DFT results

tetragonal CaLa2Sn9 in P4/mmm, no. 123
functional: DFT-r2SCAN
interband contribution to ε_2 at 0.5 eV: 79
interband contribution to ε_2 at 0.75 eV: 70
interband contribution to ε_2 at 1 eV: 67
interband contribution to ε_2 at 1.25 eV: 45
interband contribution to ε_2 at 1.5 eV: 35
interband contribution to ε_2 at 2 eV: 19

cubic Cs2SrMgI6 in Fm-3m, no. 225
functional: DFT-HSE06
computed band gap: 4.0 eV

hexagonal Hf6Sn2As in P-62m, no. 189
functional: DFT-r2SCAN
real part of the dielectric constant at a wavelength of 633 nm: 4.3
imaginary permittivity ε″ at 633 nm: 24

trigonal RbLiSeF6 in P312, no. 149
functional: DFT-r2SCAN
per-atom electron population of the occupied Rb(4p) states: 6.0
occupied Rb 4p band center relative to the valence band maximum: -8.15 eV
per-atom electron population of the occupied Se(4p) states: 1.7
occupied Se 4p band center relative to the valence band maximum: -6.20 eV
per-atom electron population of the occupied F(2p) states: 5.5
occupied F 2p band center relative to the valence band maximum: -3.26 eV